{"compound": "HfTiGe2O8", "space_group": "I-4m2", "method": "PBE", "lattice parameter a [Å]": 6.576, "c [Å]": 6.267}
{"compound": "TiNbRh5Cu2Al5", "space_group": "P4mm", "method": "PBEsol", "volume [A^3/atom]": 13.5}
{"compound": "ordered Cs0.5Rb0.5O(100) surface", "space_group": "Imm2", "system": "8.4 Å film", "method": "PBEsol", "E_surf [J/m²]": 0.37}
{"compound": "2H-carborundum(10-10) surface", "space_group": "P63mc", "system": "13.4 Å film, hydrogen-capped", "measured": "bulk SiC (3C, F-43m): smallest direct gap = 6.0 eV (298 K)", "method": "PBEsol+D3(BJ)", "computed direct band gap [eV]": 2.805}
{"compound": "ordered Ge1.5Si1.5N4", "space_group": "Cc", "system": "neutral N vacancy (site 2 of 8), 28-atom cell", "method": "PBE", "total spin magnetic moment of the cell [μB]": 1, "maximum spin magnetic moment on a single atom [μB]": 0.081}
{"compound": "ordered Sc0.5In0.5N(11-20) surface", "space_group": "R-3m", "system": "9.9 Å film", "method": "HSEsol", "computed band gap [eV]": 1.29}
{"compound": "PbSnSTe", "space_group": "R3m", "method": "PBE", "shear modulus (VRH average) [GPa]": 9.04, "E_VRH [GPa]": 24.90, "second-order elastic constant C11 [GPa]": 66.39, "second-order elastic constant C12 [GPa]": 27.48, "second-order elastic constant C13 [GPa]": 22.26}
{"compound": "MgAl2O4 spinel", "space_group": "Fd-3m", "method": "HSE06+D3(BJ)", "computed band gap [eV]": 7.42}
{"compound": "θ-Al2O3", "space_group": "C2/m", "method": "LDA", "minimum atomic pair distance r_min [Å]": 1.751}
{"compound": "Cu5Ag3", "space_group": "I4/mmm", "method": "WC", "bulk modulus B [GPa]": 146}
{"compound": "ordered CdTe0.5Se0.5", "space_group": "P-4m2", "method": "BLYP+D3(BJ)+SOC", "volume [A^3/atom]": 31.5}
{"compound": "LuScGaAlO6", "space_group": "R3", "method": "PBE", "remark": "doubtful", "lattice parameter a [Å]": 5.240, "c [Å]": 13.67, "mean nearest-neighbour (NN) distance of lutetium for a coordination number of 6 [Å]": 2.253}
{"compound": "NbTaS2Se2", "space_group": "P3m1", "system": "As substituting for S (next to 3 Ta), 1 in 8", "method": "MACE-MPA-0 (machine-learned potential)", "remark": "doubtful: it includes the strain energy of another functional's geometry", "substitution energy [eV]": 1.83}
{"compound": "SnGeSTe", "space_group": "R3m", "method": "PBEsol", "computed direct band gap [eV]": 0.194}
{"compound": "In5GaAs2N4", "space_group": "Cm", "method": "PBE", "average DOS within approximately ±0.4 eV of the Fermi level [states/eV per atom]": 0.065, "mixing enthalpy with respect to Cm In5GaAs6 and Cm In5GaN6 [meV per atom]": 116.0}
{"compound": "YAuPb", "space_group": "F-43m", "system": "neutral Au vacancy, 24-atom cell", "method": "r2SCAN", "average outward movement of the atoms coordinating the defect site [Å]": -0.121, "maximum host-atom displacement [Å]": 0.161}